Computed values

Q: What does r2SCAN+rVV10 give for PaAg<sub>2</sub>Cs<sub>2</sub>Se<sub>4</sub> in C2/m?
A: The electron mass 17° off the c-axis is 3.0 mₑ, the electron effective mass along b is 4.6 mₑ and the m<sub>e</sub>* at 17° from the (100) plane normal is 15 mₑ.

Q: What does r2SCAN+U give for U<sub>2</sub>O<sub>2</sub>Cl<sub>4</sub>F in Cmmm?
A: The electron effective mass along b is 1.5 mₑ and the electron effective mass along [100] is 3.4 mₑ.

Q: What does r²SCAN give for AuRb<sub>3</sub>Si<sub>4</sub> in Pmmn?
A: The electron m* (∥ c) is 0.36 mₑ, the electron effective mass along [100] is 0.65 mₑ and the electron effective mass along b is 1.2 mₑ.

Task: estimate the r2SCAN+U result for V<sub>2</sub>AlScO<sub>6</sub> in P1.
Answer: effective mass m<sub>n</sub>* for electrons 21° away from [101] 6.2 mₑ, effective mass m<sub>n</sub>* for electrons 21° away from [11−1] 8.1 mₑ and effective mass m<sub>n</sub>* for electrons 16° away from [1−1−1] 12 mₑ

Q: What does r²SCAN give for K3Y(BO3)2 in P-3m1?
A: The ab-plane effective electron mass is 0.72 mₑ and the electron m* (∥ c) is 0.43 mₑ.

Task: estimate the r2SCAN+rVV10 result for AgGaTeS in Cc.
Answer: effective electron mass at 3° to the ab-plane normal 0.13 mₑ, electron m* at 3° relative to the a axis 0.14 mₑ and electron effective mass along b 0.15 mₑ

Q: What does r2SCAN+U+rVV10 give for VAg<sub>3</sub>Cl<sub>7</sub> in Cm?
A: The electron effective mass along b is 2.6 mₑ and the electron effective mass along [100] is 4.0 mₑ.

Task: estimate the r2SCAN+rVV10 result for Cs3CuHf2Te10 in P-1.
Answer: effective mass m<sub>n</sub>* for electrons 9° away from [1−1−1] 0.90 mₑ, effective mass m<sub>n</sub>* for electrons 13° away from [11−1] 5.3 mₑ and effective mass m<sub>n</sub>* for electrons 11° away from [101] 6.7 mₑ

Task: estimate the r2SCAN+rVV10 result for C<sub>15</sub>H<sub>24</sub>CrN<sub>3</sub> in R3.
Answer: ab-plane effective electron mass 35 mₑ and electron m* (∥ c) 12 mₑ

Task: estimate the r²SCAN result for GdOS in Cmce.
Answer: electron m* (∥ c) 0.44 mₑ, electron effective mass along b 0.45 mₑ and electron effective mass along [100] 13 mₑ

Q: What does r²SCAN give for K2CaP2O6 in C2/m?
A: The m<sub>e</sub>* at 13° from the (100) plane normal is 0.59 mₑ, the electron effective mass along b is 0.67 mₑ and the electron mass 13° off the c-axis is 1.0 mₑ.

Task: estimate the r²SCAN result for bismuth titanate niobate in I4mm.
Answer: ab-plane effective electron mass 0.31 mₑ

Task: estimate the r2SCAN+U result for vanadium(IV) oxide in C2/m.
Answer: m<sub>e</sub>* at 13° from the (100) plane normal 2.2 mₑ, electron effective mass along b 2.5 mₑ and electron mass 13° off the c-axis 6.5 mₑ

Task: estimate the r²SCAN result for Nb<sub>2</sub>Mg<sub>3</sub>O<sub>8</sub> in Cmce.
Answer: electron m* (∥ c) 2.1 mₑ, electron effective mass along b 3.6 mₑ and electron effective mass along [100] 8.8 mₑ

Task: estimate the r2SCAN+rVV10 result for Pa<sub>2</sub>TlNa<sub>3</sub>Te<sub>6</sub> in C2/m.
Answer: electron effective mass along b 5.9 mₑ, effective electron mass at 4° to the ab-plane normal 6.8 mₑ and electron m* at 4° relative to the a axis 32 mₑ

Task: estimate the r2SCAN+rVV10 result for UTl<sub>2</sub>RbCl<sub>8</sub> in P2/m.
Answer: electron mass 9° off the c-axis 10 mₑ and m<sub>e</sub>* at 9° from the (100) plane normal 15 mₑ

Q: What does r2SCAN+rVV10 give for Sr<sub>3</sub>P<sub>2</sub>F in C2/c?
A: The effective mass m<sub>n</sub>* for electrons 14° away from [101] is 0.60 mₑ, the electron m* at 28° relative to the a axis is 2.4 mₑ and the electron effective mass along b is 36 mₑ.

Q: What does r2SCAN+rVV10 give for UK<sub>2</sub>RbTe<sub>4</sub> in P2/m?
A: The electron effective mass along b is 1.2 mₑ and the effective mass m<sub>n</sub>* for electrons 5° away from [101] is 45 mₑ.

Q: What does r²SCAN give for tetraboron carbide in Cm?
A: The effective electron mass at 25° to the ab-plane normal is 0.45 mₑ, the electron effective mass along b is 0.76 mₑ and the electron m* at 25° relative to the a axis is 1.3 mₑ.

Task: estimate the r²SCAN result for CuPb<sub>3</sub>Ge<sub>5</sub>O<sub>14</sub> in C2/c.
Answer: electron mass 5° off the c-axis 15 mₑ, m<sub>e</sub>* at 5° from the (100) plane normal 20 mₑ and electron effective mass along b 31 mₑ

Task: estimate the r2SCAN+rVV10 result for HoRb<sub>3</sub>Sb<sub>2</sub>Te<sub>6</sub> in C2/m.
Answer: electron effective mass along [100] 0.30 mₑ, electron effective mass along b 0.32 mₑ and effective mass of electrons along the ab-plane normal 5.4 mₑ

Task: estimate the r²SCAN result for Ga<sub>2</sub>LiSbO<sub>6</sub> in C2/c.
Answer: effective mass m<sub>n</sub>* for electrons 8° away from [10−1] 0.31 mₑ, effective mass m<sub>n</sub>* for electrons 25° away from [101] 0.35 mₑ and electron effective mass along b 0.38 mₑ

Task: estimate the r2SCAN+rVV10 result for WCu<sub>2</sub>Te<sub>4</sub> in P-42m.
Answer: ab-plane effective electron mass 1.3 mₑ and electron m* (∥ c) 0.70 mₑ

Q: What does r2SCAN+rVV10 give for NiP<sub>2</sub>Se<sub>6</sub> in C2?
A: The m<sub>e</sub>* at 8° from the (100) plane normal is 1.0 mₑ, the electron mass 8° off the c-axis is 1.1 mₑ and the electron effective mass along b is 1.3 mₑ.